Yttrium replacing zirconium in triclinic SrZrP2O8 [P-1, triclinic] (1 in 4) was studied in r2SCAN, where its net spin moment of the cell equals 1 μB and its largest spin moment on one atom equals 0.307 μB.